Computed values

r²SCAN run on CaC2-type barium peroxide finished: formation energy per atom = -2.14 eV atom⁻¹; vs experiment: formation enthalpy = -2.18 eV/atom (tetragonal, 298 K)
LDA (VWN) run on TaGe2 (tantalum digermanide) (I4/mmm), uniaxial strain ε = +3% along [100] finished: DOS near EF (about ±0.2 eV) = 0.272 states/eV per atom, mean Fermi speed = 7.882 10⁵ m/s